Computed values

face-centered cubic elemental silver
functional: PBEsol
mean Fermi velocity: 14.16 10⁵ m/s
shear modulus (Hill average): 34.57 GPa
Young's modulus (Hill average): 94.62 GPa
elastic constant C11: 144.5 GPa
elastic constant C12: 107.9 GPa
elastic constant C44: 52.84 GPa
expt.: shear modulus = 30.3 GPa (fcc), Young's modulus = 81 GPa, C11 = 124 GPa (fcc, 298 K), C12 = 89.7 GPa (single crystal, 293 K, isothermal), C44 = 46 GPa (single crystal, 300 K)